Simulation summary

We ran r2SCAN+rVV10 on a neutral Li interstitial in LaTl5S4 (P-1) (30-atom cell, from the pure elements) and found that its formation energy is -0.77 eV.
When a neutral O vacancy in CrOF₃ (P4₁) (40-atom cell, chemical potentials of the pure elements) is calculated with r2SCAN+rVV10, the formation energy is 1.10 eV.
We ran r2SCAN on a neutral native Sb interstitial in Ga₈P₂As₃Sb₃ (P3m1) (48-atom cell, chemical potentials of the pure elements) (remark: doubtful: the cell, or its vacuum, may be too small for this result) and found that its formation energy is 3.83 eV.
When neutral O in an interstitial position in ScPtIn₂ (C2/m) (32-atom cell, chemical potentials of the pure elements) is calculated with HSE06 (remark: doubtful: it includes the strain energy of another functional's geometry), the formation energy is -2.24 eV.
When a neutral C vacancy in Hf₂GaC (R3̄m) (28-atom cell, chemical potentials of the pure elements) is calculated with r2SCAN+SOC (remark: doubtful: it includes the strain energy of another functional's geometry), the formation energy is 3.50 eV.
We ran PBEsol on a neutral W vacancy in Rb₂WClBr₅ (I4mm) (36-atom cell, chemical potentials of the pure elements) (remark: doubtful: a missing or small moment may come from starting with too little spin, or none) and found that its formation energy is 1.94 eV.
When a neutral Ni vacancy in Rh₅PtNi₂ (I4/mmm) (32-atom cell, chemical potentials of the pure elements) is calculated with PBEsol, the formation energy is 1.87 eV.
When neutral H in an interstitial position in Rh₂Cu₅ (P1̄) (28-atom supercell, Cu-rich conditions) is calculated with optPBE-vdW (remark: doubtful: it includes the strain energy of another functional's geometry), the formation energy is 0.29 eV.
We ran r2SCAN on a neutral Cu vacancy in Ba₂AuCu (Pmc2₁) (32-atom cell, chemical potentials of the pure elements) and found that its formation energy is 0.07 eV.
When a neutral Ga vacancy in zinc-blende GaN (F-43m) (32-atom cell, Ga-rich) is calculated with PBEsol, the formation energy is 7.49 eV.
We ran rev-vdW-DF2 on neutral Mo on the Ir site in Mo₂Ir₃Rh₃ (P6̄m2) (24-atom cell, chemical potentials of the pure elements) (remark: doubtful: it includes the strain energy of another functional's geometry) and found that its formation energy is 0.27 eV.
We ran r2SCAN on neutral Rh on the W site in WMoRh₂Co₄ (Amm2) (32-atom cell, chemical potentials of the pure elements) and found that its formation energy is 0.60 eV.